DFT results

r2SCAN predicts that TlFeS2 in Cc has an E_form of -0.56 eV/atom.

r2SCAN gives Mn2OCl4 in #2 an E_form of -1.46 eV/atom.

r2SCAN predicts that SiC in Cmc21 has an E_form of -0.25 eV/atom. When SiC (phase not stated) is measured, the formation enthalpy is -65.3 kJ/mol (298 K, marked uncertain).

r2SCAN+rVV10 gives Al2Cs2SiAs4 in #132 an E_form of -0.59 eV/atom.

r2SCAN predicts that TaW3C in P4/nmm has an E_form of -0.28 eV/atom.

r2SCAN+D4 predicts that S2Cl2 in #43 has an E_form of -0.23 eV/atom.

PBE gives BiLa2LiO6 in #14 an E_form of -2.34 eV/atom.

r2SCAN+U predicts that Mo2Fe3O10 in #2 has an E_form of -1.76 eV/atom.

PBE gives K2SO4 in #12 an E_form of -1.84 eV/atom. Measurements on K2SO4 (orthorhombic, Pnma) find a formation enthalpy of -1438 kJ/mol.

r2SCAN+rVV10 predicts that VNi2Se4 in #12 has an E_form of -0.56 eV/atom.

r2SCAN+rVV10 predicts that Sn2InI5 in #140 has an E_form of -0.51 eV/atom.

r2SCAN+rVV10 gives GaRh2Ba in #194 an E_form of -0.47 eV/atom.

r2SCAN+U gives Co2Sr2O5 in #6 an E_form of -2.08 eV/atom.

r2SCAN predicts that IrMnK2O6 in #146 has an E_form of -1.50 eV/atom.

r2SCAN predicts that MnBr2 in #162 has an E_form of -1.18 eV/atom. When MnBr2 (trigonal, P-3m1) is measured, the formation enthalpy is -379 kJ/mol (298 K).

HSE06 gives γ-Li3PS4 an E_form of -1.04 eV/atom.

r2SCAN+D4 predicts that Bi2Ir3AsS3 in C2 has an E_form of -0.28 eV/atom.

HSE06 predicts that HgPb2O2Cl2 in #12 has an E_form of -1.00 eV/atom.

r2SCAN gives Cu2BiNaO4 in #42 an E_form of -1.05 eV/atom.

r2SCAN predicts that Zn4AgIr3 in #229 has an E_form of -0.20 eV/atom.

r2SCAN predicts that MnGe in #123 has an E_form of -0.03 eV/atom.

r2SCAN predicts that NbCo2Si in #139 (no spin) has an E_form of -0.24 eV/atom.

r2SCAN predicts that GaTc2C in #194 has an E_form of 0.04 eV/atom.

r2SCAN+rVV10 predicts that TaTe2Br6 in #2 has an E_form of -0.74 eV/atom.

r2SCAN gives CeIr4B4 in P42/n an E_form of -0.63 eV/atom.

r2SCAN+rVV10 gives Mn2TeO6 in #149 an E_form of -1.71 eV/atom.

HSEsol predicts that Lu2TlFrSe4 in #166 has an E_form of -1.68 eV/atom.

r2SCAN predicts that Gd4O5F2 in #166 has an E_form of -3.91 eV/atom.

rev-vdW-DF2 gives ScBC in #63 an E_form of -0.60 eV/atom.

r2SCAN gives ZnYCsTe3 in #63 an E_form of -1.32 eV/atom.

r2SCAN+rVV10 predicts that BiGeTaO6 in #2 has an E_form of -2.25 eV/atom.

r2SCAN gives Yb2O2(CN2) in P-3m1 an E_form of -2.08 eV/atom.